Computed values

Within OFR2, KGaO2 (space group I-42d, #122) is found to have a conduction-band effective mass of 0.38 m0. Within DFT-PBEsol, ordered Al2Se1.5S1.5 (space group P1, #1) is found to have a conduction-band effective mass of 0.24 m0.